BiRuO5 (P1), (001) surface; HSE06, as a correction to r2SCAN+rVV10; HSE06 ionisation potential (IP) 7.89 eV; HSE06 electron affinity of the most stable surface 6.76 eV
orthorhombic VNbO$_2$F$_6$(010) surface (Amm2, No. 38); HSE06, as a correction to r2SCAN+rVV10; HSE06 ionisation potential (IP) 10.89 eV; HSE06 electron affinity of the most stable surface 7.01 eV
SrTh(BO3)2 (Pmn21), (100) surface, against: GaN; HSE06, as a correction to r2SCAN; HSE06 ionisation potential (IP) 7.76 eV; depth of the HSE06 conduction band minimum below the vacuum level 1.16 eV
orthorhombic Cd(HF)F$_2$·H$_2$O(010) surface (Cmc2$_1$, No. 36); HSE06, as a correction to r2SCAN+rVV10; HSE06 ionisation potential (IP) 9.84 eV; HSE06 electron affinity of the most stable surface 4.06 eV